{"compound": "SiH₃SiH₂(a) → SiH₃(a) + SiH₂(a) at the Si-terminated CoSi₂(111) surface", "method": "optB88-vdW//rev-vdW-DF2", "remark": "not checked against measurements; a bond is so stretched that an adsorbate may be little more than its pieces", "ΔE_rxn (species adsorbed separately) [eV]": -0.44}
{"compound": "monoclinic hafnia", "space_group": "P2₁/c", "system": "technetium replacing hafnium, N↑ − N↓ equivalent to 0 μB at q = -3 and 1 μB at q = -4, higher-lying local minimum at q = -3", "method": "DD-r2SCAN", "remark": "one charge is never the lowest (negative U); a lower electronic state was found; such values missed their lab check", "vertical emission energy for radiative capture of an electron by the defect in charge state -3 [eV]": 1.18, "vertical optical ionization energy, electron to the conduction band, initial charge state -4 [eV]": 3.33}